When an O atom (neighbours Zn at 1.92 Å (which has 4 O), In at 2.08 Å (5 O), In at 2.08 Å (5 O); 3.91 Å from the defect) at an O vacancy (charge 0; the missing O was bonded to 2 In and 2 Zn; nearest metals In at 1.4 Å, Zn at 1.8 Å, In at 2.4 Å, Zn at 2.8 Å and In at 3.8 Å) in amorphous form of InGaZnO$_4$ is calculated with LAK ΔSCF on r2SCAN geometries (remark: not checked against measurements; a learned potential made the glass), the core-electron binding energy shift ΔCEBE of O 1s from the O mean in the defect-free film is -0.68 eV.